DFT-LDA predicts that the (100) surface of LaNi₂SnSi [No. 107] (8.5 Å thick film) has a density of states within about 0.2 eV of the Fermi level of 0.656 states/eV per atom.
DFT (PBEsol) gives the (110) surface of rock-salt titanium mononitride (6.0 Å thick film) a density of states within about 0.2 eV of the Fermi level of 0.537 states/eV per atom.
r2SCAN meta-GGA predicts that the (100) surface of TaPt3 [Pmmn] (6.8 Å film) has a density of states within about 0.2 eV of the Fermi level of 0.364 states/eV per atom.
DFT (PBE) gives the (100) surface of monoclinic CoGe [C2/m] (5.7 Å film) a density of states within about 0.2 eV of the Fermi level of 0.830 states/eV per atom.
DFT (PBE) predicts that the (110) surface of PtNiSi₂ [No. 99] (9.2 Å thick film) has a density of states within about 0.2 eV of the Fermi level of 0.210 states/eV per atom.
DFT-LDA predicts that a (001) film of CoPd (about 9 Å thick ({311} on the underlying cubic axes), with Pt for the outermost Pd) has a density of states within about 0.2 eV of the Fermi level of 1.285 states/eV per atom, a spin polarisation near the Fermi level of -72.01 % and a largest spin moment on one atom of 1.874 μB.
PW91 predicts that a 2D slab of 2H-tantalum(IV) sulfide [No. 194] (1-layer-thick film) has a density of states within about 0.2 eV of the Fermi level of 0.752 states/eV per atom.
PBE+rVV10L predicts that a sheet of TaAsBr [R3m] (4 layers) has a density of states within about 0.2 eV of the Fermi level of 0.979 states/eV per atom.
DFT (PBEsol) predicts that the (110) surface of Hf2ZrCN2 [I4mm] (4.5 Å film) has a density of states within about 0.2 eV of the Fermi level of 0.410 states/eV per atom.
DFT-LDA gives sulphur [No. 65] a density of states within about 0.2 eV of the Fermi level of 0.431 states/eV per atom and a mean Fermi velocity of 15.34 10⁵ m/s.
r2SCAN meta-GGA gives a (010) thin film of tantala (roughly 13 Å in thickness, outermost O sites occupied by S) a density of states within about 0.2 eV of the Fermi level of 0.530 states/eV per atom.
DFT (PBE) gives titanium monosilicide [No. 65] a density of states within about 0.2 eV of the Fermi level of 0.562 states/eV per atom and a mean Fermi velocity of 4.627 10⁵ m/s.
DFT (PBEsol) predicts that a (111) thin film of lutetium dihydride (roughly 14 Å in thickness, outermost H sites occupied by N) has a density of states within about 0.2 eV of the Fermi level of 0.605 states/eV per atom.
DFT (PBE) predicts that the (001) surface of Fe₂GeSi [No. 4] (13.8 Å thick film) has a density of states within about 0.2 eV of the Fermi level of 0.828 states/eV per atom, a spin polarisation near the Fermi level of -50.85 % and a largest spin moment on one atom of 2.120 μB.
DFT (PBE) gives the (112̄0) surface of SnGe [No. 194] (4.1 Å thick film) a density of states within about 0.2 eV of the Fermi level of 0.620 states/eV per atom.
DFT (PBE) predicts that a (111) thin film of PtNi₃ (roughly 8 Å in thickness, outermost Pt sites occupied by Mn) has a density of states within about 0.2 eV of the Fermi level of 1.292 states/eV per atom, a spin polarisation near the Fermi level of -67.43 % and a largest spin moment on one atom of 3.781 μB.
r2SCAN meta-GGA predicts that the (010) surface of Pd₄Au₃Ag₂In₃ [No. 44] (6.3 Å thick film) (remark: doubtful) has a density of states within about 0.2 eV of the Fermi level of 0.469 states/eV per atom.
rev-vdW-DF2 predicts that Zr₂TiSe₆ [No. 12] has a density of states within about 0.2 eV of the Fermi level of 0.175 states/eV per atom.
DFT (PBEsol) gives the (110) surface of CsCl-type GaCo (16.3 Å thick film) a density of states within about 0.2 eV of the Fermi level of 0.616 states/eV per atom.
DFT (PBE) gives the (001) surface of palladium monosilicide [No. 198] (9.8 Å thick film) a density of states within about 0.2 eV of the Fermi level of 0.379 states/eV per atom.
DFT (PBEsol) predicts that MoGeSi [No. 107] (remark: doubtful) has a density of states within about 0.2 eV of the Fermi level of 0.124 states/eV per atom.
DFT (PBEsol) gives the (110) surface of Li₂IrGa [No. 216] (4.2 Å thick film) a density of states within about 0.2 eV of the Fermi level of 0.403 states/eV per atom.
r2SCAN meta-GGA predicts that the (100) surface of LaIr2Si2 [I4/mmm] (4.1 Å film) has a density of states within about 0.2 eV of the Fermi level of 0.664 states/eV per atom.
DFT (PBE) predicts that B2 WMo [Pm-3m] has a density of states within about 0.2 eV of the Fermi level of 0.520 states/eV per atom and a mean Fermi velocity of 6.228 10⁵ m/s.